Calculated properties

1. half-Heusler RuZrSb: r2SCAN electronic density of states near the Fermi level (within about 0.4 eV) 1.067 states/eV per atom, Γ-point frequency of the computational cell's topmost phonon branch 210.1 cm-1
2. La6As2SbBiP2 (space group C2/m): r2SCAN electronic density of states near the Fermi level (within about 0.4 eV) 0.107 states/eV per atom, Γ-point frequency of the computational cell's topmost phonon branch 227.9 cm-1, mixing energy relative to La6As2SbBi3 and La6As2SbP3 in the C2/m structure 37.02 meV atom⁻¹
3. NiIr3Co (space group Cm): HSE06 electronic density of states near the Fermi level (within about 0.4 eV) 0.551 states/eV per atom, near-EF spin polarization 4.11 %, maximum site-projected spin moment 2.333 μB
4. AlTi3N2 MAX phase, in the Ti3GaN2 lattice: LDA electronic density of states near the Fermi level (within about 0.4 eV) 0.452 states/eV per atom
5. Zn2AlV2 (space group P1): r2SCAN electronic density of states near the Fermi level (within about 0.4 eV) 0.659 states/eV per atom, Γ-point frequency of the computational cell's topmost phonon branch 348.3 cm-1
6. InLu2YMg2 (space group P3m1): r2SCAN electronic density of states near the Fermi level (within about 0.4 eV) 0.694 states/eV per atom, Γ-point frequency of the computational cell's topmost phonon branch 244.2 cm-1, mixing energy relative to Mg2Y3In and Mg2Lu3In in the P-3m1 structure -1.365 meV atom⁻¹
7. Ir3MnV2 (space group P4/mmm): PBEsol electronic density of states near the Fermi level (within about 0.4 eV) 1.224 states/eV per atom, near-EF spin polarization -22.58 %, Γ-point frequency of the computational cell's topmost phonon branch 241.1 cm-1, maximum site-projected spin moment 3.366 μB
8. Y6P3Te2S (space group C2/m): PBEsol electronic density of states near the Fermi level (within about 0.4 eV) 0.336 states/eV per atom, Hill shear modulus 51.33 GPa, E_Hill 127.6 GPa, Γ-point frequency of the computational cell's topmost phonon branch 324.0 cm-1, mixing energy relative to Y2PTe and Y2PS in the R-3m structure 32.66 meV atom⁻¹, ν (Hill average) 0.242
9. RuPdCaSi2 (space group F222): rev-vdW-DF2 electronic density of states near the Fermi level (within about 0.4 eV) 0.419 states/eV per atom
10. Zn4Mn2MgO7 (space group R3m), in the MgCd2Zn4O7 lattice: SOGGA electronic density of states near the Fermi level (within about 0.4 eV) 0.098 states/eV per atom, near-EF spin polarization 81.54 %, maximum site-projected spin moment 4.339 μB
11. scandium monosulfide (ScS) (space group P63/mmc): r2SCAN-L electronic density of states near the Fermi level (within about 0.4 eV) 0.631 states/eV per atom
12. CaAuAgSi2 (space group F222): PBEsol electronic density of states near the Fermi level (within about 0.4 eV) 0.285 states/eV per atom, Γ-point frequency of the computational cell's topmost phonon branch 456.4 cm-1
13. HgSbAs (space group R3m): r2SCAN-L electronic density of states near the Fermi level (within about 0.4 eV) 0.285 states/eV per atom
14. PtSnHf2Se8 (space group P2/m), uniaxial strain ε = +1.2% along [100]: r2SCAN+rVV10 electronic density of states near the Fermi level (within about 0.4 eV) 0.219 states/eV per atom, strain-induced change in total energy 0.793 meV atom⁻¹, stress along the uniaxial loading direction (positive for tension) 0.944 GPa
15. Zr5HfN6 (space group P-6m2): HISS electronic density of states near the Fermi level (within about 0.4 eV) 0.191 states/eV per atom
16. TaWSe3S (space group Pm): BEEF-vdW electronic density of states near the Fermi level (within about 0.4 eV) 0.534 states/eV per atom
17. CoAl2 (space group P4/mmm): SCAN+rVV10 electronic density of states near the Fermi level (within about 0.4 eV) 0.411 states/eV per atom
18. Ga3CuIn2O6 (space group C2/m), (001) plane strained biaxially by +3%: PBEsol electronic density of states near the Fermi level (within about 0.4 eV) 0.208 states/eV per atom, strain-induced change in total energy 18.11 meV atom⁻¹, mean in-plane normal stress in the tension-positive convention 7.503 GPa
19. LuY3B4 (space group Cm): r2SCAN electronic density of states near the Fermi level (within about 0.4 eV) 0.592 states/eV per atom
20. Al2AgAu2Sr (space group C2/m): r2SCAN+SOC electronic density of states near the Fermi level (within about 0.4 eV) 0.337 states/eV per atom
21. PdZrHfMg (space group P4mm): r2SCAN electronic density of states near the Fermi level (within about 0.4 eV) 0.548 states/eV per atom
22. ordered Ta0.5Nb0.5Pd5 (space group C2/m): PBEsol electronic density of states near the Fermi level (within about 0.4 eV) 0.574 states/eV per atom, Hill shear modulus 89.03 GPa, E_Hill 234.7 GPa, ν (Hill average) 0.318, polycrystalline longitudinal sound velocity 5.173 km s⁻¹, S-wave velocity of the polycrystalline material 2.673 km s⁻¹
23. VWNbO9 (space group P3m1): r2SCAN-L electronic density of states near the Fermi level (within about 0.4 eV) 0.459 states/eV per atom, near-EF spin polarization -49.87 %, maximum site-projected spin moment 0.253 μB
24. TiTa2Si3C6 (space group P3m1): r2SCAN-L electronic density of states near the Fermi level (within about 0.4 eV) 0.303 states/eV per atom
25. W3Te4 (space group P63/m): vdW-DF3-opt2 electronic density of states near the Fermi level (within about 0.4 eV) 0.579 states/eV per atom
26. Sn6AuNi5 (space group R-3), (0001) plane strained biaxially by -2.25%: OFR2 electronic density of states near the Fermi level (within about 0.4 eV) 0.477 states/eV per atom
27. ZrMo2CN2 (space group I4/mmm): PBEsol electronic density of states near the Fermi level (within about 0.4 eV) 0.533 states/eV per atom, Γ-point frequency of the computational cell's topmost phonon branch 715.5 cm-1
28. PdAlO2 (space group R-3m): PBEsol electronic density of states near the Fermi level (within about 0.4 eV) 0.164 states/eV per atom, Γ-point frequency of the computational cell's topmost phonon branch 755.5 cm-1
29. alpha-Ti3C2Al: LDA+SOC electronic density of states near the Fermi level (within about 0.4 eV) 0.334 states/eV per atom
30. Pt2ZrHfSe4Te4 (space group Cm): r2SCAN+D3(BJ) electronic density of states near the Fermi level (within about 0.4 eV) 0.183 states/eV per atom, Γ-point frequency of the computational cell's topmost phonon branch 228.9 cm-1, mixing energy relative to HfPtSe2Te2 and ZrPtSe2Te2 in the P3m1 structure 0.112 meV atom⁻¹
31. RhTi (space group Cmcm): r2SCAN electronic density of states near the Fermi level (within about 0.4 eV) 0.903 states/eV per atom
32. AuPtNb6 (space group Pm-3): HSE06 electronic density of states near the Fermi level (within about 0.4 eV) 0.815 states/eV per atom